{"formula": "4H-SiC", "sg": "P6_3mc", "case": "N_C-V_Si, 4H polytype, charge -2, spin 1/2, on the hexagonal site of C and the quasi-cubic site of Si, about C1 symmetry, nucleus: C with 4 Si at 1.87 to 1.90 Å, 2.91 Å from the atom with the most spin", "xc": "DD-PBE0 on HSE06 geometries", "isotropic ¹³C hyperfine coupling a [MHz]": 15.8, "axial ¹³C hyperfine coupling b (A∥ = a + 2b) [MHz]": 4.22, "net spin on the atom (in its Voronoi cell) [electrons]": 0.038}